compound	case	method	remark	Eth (thermochemical, 0 K) [eV]
gas-phase dissociative electron attachment e⁻ + SiCl3(acac) → SiCl3 + acac⁻	acac: acetylacetonato	B2GP-PLYP-D3(BJ)//ωB97X-D3(BJ)	not checked against measurements	1.41
gas-phase ion-pair formation e⁻ + MoCl3(OiPr) → MoCl3⁻ + OiPr⁺ (rearranged) + e⁻	-	r²SCAN-D4//ωB97X-D3(BJ)	not checked against measurements	6.87
dissociative electron ionisation of isolated Pd(CO)3 (products: Pd(CO)2, CO⁺, 2 e⁻)	-	r²SCAN-D4//ωB97X-D3(BJ)	not checked against measurements	14.79
gas-phase dissociative electron attachment e⁻ + Zr(OMe)4(NH3) → Zr(OMe)3(NH3) + OCH3⁻	-	B2GP-PLYP-D3(BJ)//ωB97X-D3(BJ)	not checked against measurements	3.42
gas-phase negative ion formation via e⁻ + SiFCl2I → SiFClI + Cl⁻	-	B2GP-PLYP-D3(BJ)//ωB97X-D3(BJ)	not checked against measurements	1.07
gas-phase negative ion formation via e⁻ + CoH2Cl → CoH2 + Cl⁻	-	CCSD(T)//ωB97X-D3(BJ)	not checked against measurements; some of this molecule's thresholds have a large triples correction; a ground state's spin is unsure; a species has a lower, rearranged form	-0.91
gas-phase ion-pair formation e⁻ + SnCl3(OiPr) → SnCl3⁻ + OiPr⁺ (rearranged) + e⁻	-	r²SCAN-D4//ωB97X-D3(BJ)	not checked against measurements	4.63
gas-phase EI fragmentation C2HF + e⁻ → [C2H]⁺ + F + 2e⁻	parent molecule: fluoroacetylene	PBE0-D3(BJ)//ωB97X-D3(BJ)	-	17.07
gas-phase dissociative ionization e⁻ + MePO3H2 → CH3P(O)OH + OH⁺ + 2 e⁻	parent molecule: methylphosphonic acid	CCSD(T)//ωB97X-D3(BJ)	not checked against measurements	18.08
dissociative (e,2e) reaction of gas-phase N2H4 leading to neutral N2H3 and the H⁺ ion	parent molecule: hydrazine	r²SCAN-D4//ωB97X-D3(BJ)	-	16.82
gas-phase dissociative ionization e⁻ + GaMe(NEt2) → Ga(NEt2)⁺ + CH3 + 2 e⁻	-	r²SCAN-D4//ωB97X-D3(BJ)	not checked against measurements	8.22
dissociative (e,2e) reaction of gas-phase VF4 leading to neutral VF3 and the F⁺ ion	-	r²SCAN-D4//ωB97X-D3(BJ)	not checked against measurements; a structure keeps a stray imaginary mode	22.58